Calculated properties

* Na6MoBr12 (space group R-3): r2SCAN+rVV10 shifted to the HSE06 gap no(589 nm) 0.54, refractive index along the c axis at 589 nm 0.31
* Tl3Sm2ErSe6 (space group C2/m, #12): r2SCAN+rVV10 shifted to the HSE06 gap real part of the refractive index for E ∥ b at 589 nm 2.98, refractive index for 589 nm light polarised parallel to the a-axis 2.98, refractive index at 589 nm normal to the ab plane 3.07
* Cs2MoSCl5 (space group I4mm): r2SCAN+U+rVV10 shifted to the HSE06 gap no(589 nm) 2.03, refractive index along the c axis at 589 nm 2.60
* SrZnO2 (space group I-42d): r2SCAN shifted to the HSE06 gap no(589 nm) 1.95, refractive index along the c axis at 589 nm 1.88